4H-SiC, Sc at the C position, 4H polytype, hexagonal (h) C site, charge +1, Sc relaxed off the site, like an interstitial beside a vacancy, no free-carrier scattering, averaged over directions by r2SCAN + T-matrix and Boltzmann transport (remark: this method missed its lab check on dopants that give free carriers; the defect's scattering is probably a little low) => number density of defects degrading the 300 K lattice thermal conductivity by 10% 3.2e+18 cm^-3, number density of defects degrading the 300 K lattice thermal conductivity by 50% 5.4e+19 cm^-3
Cl⁻ production by DEA to gas-phase SnFCl with SnF as the neutral fragment by r2SCAN-D4//ωB97X-D3(BJ) (remark: not checked against measurements) => 0 K thermochemical limit for the reaction 0.52 eV
OH-terminated amorphous SiO2 (4.1 OH nm⁻²), etch step (*O)3SiF + H2(g) → (*O)2SiHF + *OH (H2 breaking the Si-O back bond), at the Si that starts bonded to F at 1.58, O at 1.60, O at 1.61 and O at 1.63 Å, whose 1.63 Å bond breaks, 1.45 nm² cell by transition-state theory on rev-vdW-DF2//r2SCAN+rVV10 (remark: r2SCAN+rVV10 missed its lab check on barriers; one patch of a glass that a learned potential made; one site of one small amorphous model; the reference surface relaxed to a lower form; the surface is metastable, as it has a lower form) => log10 of the reaction rate per free site in s⁻¹ from the gas phase at 1 Torr and 25 °C -35.2, log10 of the reaction rate per free site in s⁻¹ from the gas phase at 1 Torr and 250 °C -18.5, log10 of the reaction rate per free site in s⁻¹ from the gas phase at 1 Torr and 600 °C -9.6
amorphous Al2O3 with 7.2 OH per nm², reaction O-H* + MoCl5 → O-MoCl4* + HCl at a full inhibitor layer of 1,2,4-triazole (bound by triazole + OH* → C2H2N3* + H2O; 2.7 per nm²), less one molecule per cell,, 1.11 nm² cell by r2SCAN+rVV10 (remark: not checked against measurements; one patch of a glass that a learned potential made; the slab has a lower form) => ETS relative to the separated reactants -1.20 eV, activation barrier from the adsorbed state 0.55 eV, shift of the transition-state energy by the inhibitor, inhibited less uninhibited surface, each at its best site 0.11 eV, ΔEr for forming the adsorbed products from the non-interacting reactants -2.16 eV, E(separated products) − E(separated reactants) -1.59 eV
free-standing ZrO2 slab (parent phase: polar orthorhombic Pca21, orientation: (001), cation layers: 6), polar axis c, with 2 × (O replaced by 2 F) on each face per 27 Å² cell, faces named by its polarization as cut by LDA on r2SCAN+rVV10 geometries (remark: not checked against measurements) => ΔE_bulk of the parent phase relative to the m-phase (P21/c) 40.1 meV per cation
a-In-Zn-O (cation ratio In:Zn = 1:1), Zn atom (bonded to 4 O; to 5 O without the defect; 3.81 Å from the defect) at an O vacancy holding one H (charge +1; as H on metal; the missing O was bonded to 1 In and 3 Zn; nearest metals Zn at 1.7 Å, In at 2.2 Å, Zn at 2.4 Å, Zn at 2.5 Å and In at 3.3 Å) by LAK on r2SCAN geometries (remark: such values missed their lab check; a learned potential made the glass) => nuclear quadrupole coupling constant C_Q of ⁶⁷Zn 20.2 MHz
gas-phase ligand exchange Ti(N(CH3)2)4 + AlH(CH3)2 → TiH(N(CH3)2)3 + Al(N(CH3)2)(CH3)2 by PBE0-D3(BJ)//ωB97X-D3(BJ) (remark: not checked against measurements) => ΔHr(T = 298 K) 3.2 kJ/mol
Si0.5Ge0.5(100)(2×1) with two H per dimer (one on each atom), etch step (*Ge)(*Si)SiF2 + HF(g) → (*Ge)SiF3 + *SiH (HF breaking the Si-Si back bond; once the site has reacted with 1 HF), at the Si that starts bonded to F at 1.60, F at 1.61, Si at 2.35 and Ge at 2.39 Å, whose 2.35 Å bond breaks, 1.22 nm² cell by r2SCAN+rVV10 (remark: one random arrangement of the alloy) => Si-F distance at the transition state (a bond that the reaction forms) 1.84 Å, Si-H distance at the transition state (a bond that the reaction forms) 1.82 Å, scissile F–H bond length in the transition structure 1.15 angstrom, scissile Si–Si bond length in the transition-state geometry 2.74 angstrom, TS imaginary frequency (lower bound) 804 cm^-1
gaseous CoOCl, name: chlorooxocobalt by ωB97M-V//ωB97X-D3(BJ) (remark: spin-contaminated) => Cl 3p character of the orbital vacated on vertical ionization 82 %, Co 3d character of the orbital vacated on vertical ionization 14 %, RMS radius of the vertically ionized orbital 1.4 angstrom
interstitial oxygen in amorphous gallium zinc oxide (Ga:Zn = 2:1), at a site where it rests at charge 0 as a peroxide ion, with O bonded to Zn at 1.94 Å, Ga at 2.20 Å, and O bonded to Ga at 1.90 Å, Zn at 2.00 Å, Fermi level at the conduction band minimum, against ½O2 by DD-PBE0 (remark: a learned potential made the glass; not checked against measurements, and a related check on crystals missed; one site in one model) => E_f (q = 0) 1.07 eV, E_f (q = -2) -2.56 eV
gas-phase dissociation SbH2(NMe2)⁻ → SbH2⁻ + NMe2 by ωB97M-V//ωB97X-D3(BJ) (remark: not checked against measurements; the ion is at best metastable) => dissociation energy D_0 0.46 eV
O-site N in amorphous In-Zn mixed oxide ([In]:[Zn] = 2:1), at an O site originally bonded to In at 2.11 Å, In at 2.14 Å, In at 2.16 Å, Zn at 2.39 Å, Fermi level at the conduction band minimum, against ½N2 and ½O2 by HISS (remark: a learned potential made the glass; not checked against measurements, and a related check on crystals missed; a single hole may be bound too weakly; one site in one model) => E_f (q = 0) 4.95 eV
the gas-phase dissociative ionization e⁻ + CH3CHF2 → CHF2⁺ + CH3 + 2 e⁻, parent molecule: 1,1-difluoroethane by PBE0-D3(BJ)//ωB97X-D3(BJ) => 0 K thermochemical limit for the reaction 12.76 eV
Al(C2H5)I(ads) on Al3Ta(110) with Al termination by rev-vdW-DF2 (remark: this method missed its lab check) => formation energy referenced to solid Al and gas-phase CH4, HI and H2 -0.75 eV
Hf substituting for Ti in free-standing monolayer TiS3 by dielectric-dependent range-separated hybrid r2SCAN => favored charge state with the Fermi energy at the gap centre 0.00 e, sole stable charge state 0.00 e
Rh2P (Fm-3m, #225), (110) top surface, current along [1-10], single crystal with fully diffuse surfaces by r2SCAN + a Boltzmann size-effect model (remark: not checked against measurements; its bulk resistivity comes from a calculation that missed its lab check) => film resistivity ρ at t = 5 nm, T = 295 K 11.2 μΩ-cm, film resistivity ρ at t = 10 nm, T = 295 K 7.86 μΩ-cm, film resistivity ρ at t = 20 nm, T = 295 K 5.93 μΩ-cm
IrAl (Pm-3m), antiphase boundary on (110), with a shift of 1/2[1-11], after sliding sideways from the ideal structure by PBEsol on r2SCAN geometries (remark: the same calculation in r2SCAN missed its lab check) => planar fault energy 525 mJ/m²
[Al(C7H3NO4)(H2O)3]⁺(aq), octahedral, singlet, ligand bound by 2 carboxyl O and 1 ring N; ligand, in any protonation state: dipicolinate by ωB97M-V/SMD//B3LYP-D4 with no outer waters => HOMO eigenvalue -10.393 eV, ε_LUMO (orbital may be diffuse) -0.156 eV, ΔE_solv (continuum model) -429.5 kJ/mol, total dipole moment (COM origin) 11.20 D
iridium (111) surface, bare before adsorption, with 11.8 × 10¹⁴ I atoms/cm² adsorbed, reaction HI(g) → I(surface) + 1/2 H2(g), 0.76 nm² cell by RPBE//r2SCAN+rVV10 (remark: r2SCAN+rVV10 missed its lab check; a rebuilt layer, which a real surface needn't reach) => average ΔE of reaction over the coverage range from zero to the present coverage -0.31 eV
HfO2 in the tetragonal P42/nmc phase with 6.25% lutetium and 6.25% niobium substitution on the cation sublattice, stress-free, one quasi-random Hf28Lu2Nb2O64 cell by DFT (r2SCAN) (remark: the same calculation in r2SCAN+rVV10 missed its lab check) => total energy relative to the ferroelectric orthorhombic phase (Pca21) 57.9 meV per formula unit
gas-phase dissociative ionization e⁻ + InMe(OSiMe3) → In(OSiMe3) + CH3⁺ + 2 e⁻ by PBE0-D3(BJ)//ωB97X-D3(BJ) (remark: not checked against measurements) => 0 K thermochemical limit for the reaction 10.57 eV
amorphous In-Ga-Zn oxide (In:Ga:Zn = 5:1:6), Zn atom (bonded to 4 O at 1.90 to 2.06 Å) (the lower in coupling of 2 such), defect-free, quenched sample 2 by DFT (r2SCAN) (remark: such values missed their lab check; a learned potential made the glass) => nuclear quadrupole coupling constant C_Q of ⁶⁷Zn -14.2 MHz, quadrupole asymmetry parameter η 0.45
isolated neutral Na–I diatomic system, lowest electronic state found, head-on collision, by centre-of-mass energy by scalar-relativistic r2SCAN (remark: not checked against measurements) => r_min at 1000 eV 0.520 angstrom, r_min at 3000 eV 0.3479 angstrom
clean Ru(0001) surface, methanethiol adsorbed, 1.01 nm² cell by optB88-vdW//r2SCAN+rVV10 (remark: not checked against measurements) => adsorption energy for molecular (undissociated) adsorption, negative if favorable -1.47 eV